GGA-PBEsol run on TaAlCo4 (space group F-43m, no. 216) finished: DOS near E_F (about ±0.2 eV) = 1.224 states/eV per atom
GGA-PBE run on RuNi (space group R-3m, no. 166), ε_biax = -0.8% in the (0001) plane finished: DOS near E_F (about ±0.2 eV) = 1.375 states/eV per atom, average v_F = 3.559 10⁵ m/s, strain energy = 3.086 meV atom⁻¹, direction-averaged in-plane stress σ_ip (positive for tension) = -4.662 GPa
GGA-PBE run on Ag5CuIn2 (space group Pmm2) finished: DOS near E_F (about ±0.2 eV) = 0.339 states/eV per atom
GGA-PBEsol run on Sn3SiGe4 (space group R3, no. 146), biaxially strained by +2% in the (0001) plane, cell otherwise fixed finished: DOS near E_F (about ±0.2 eV) = 0.354 states/eV per atom, strain energy = 4.447 meV atom⁻¹, direction-averaged in-plane stress σ_ip (positive for tension) = 1.328 GPa
r²SCAN run on Li2AuSn (space group F-43m, no. 216) finished: DOS near E_F (about ±0.2 eV) = 0.245 states/eV per atom, average v_F = 10.85 10⁵ m/s
GGA-PBEsol run on Mn3Fe3Ga2 (space group Amm2), +3% biaxial strain in the (010) plane finished: DOS near E_F (about ±0.2 eV) = 1.056 states/eV per atom, spin polarisation of the electronic states near the Fermi level = 26.69 %, maximum spin magnetic moment on a single atom = 1.918 μ_B, strain energy = 21.10 meV atom⁻¹, direction-averaged in-plane stress σ_ip (positive for tension) = 9.705 GPa
GFN1-xTB (tight binding) run on TaSi4C5 (space group R3m, no. 160) finished: DOS near E_F (about ±0.2 eV) = 0.284 states/eV per atom
GGA-PBE run on Ni4Si3Ge (space group Pm, no. 6), ε_biax = -0.75% in the (001) plane finished: DOS near E_F (about ±0.2 eV) = 0.308 states/eV per atom, strain energy = 1.139 meV atom⁻¹, direction-averaged in-plane stress σ_ip (positive for tension) = -1.867 GPa